With r2SCAN, we obtain for Rh3Tl2Pb (P-6m2) a ρ of 12.33 g cm⁻³, a formation energy with respect to competing phases of -6 meV atom⁻¹, an E_coh per atom of 3.95 eV/atom and a DOS at the Fermi level of 0.67 per eV per atom.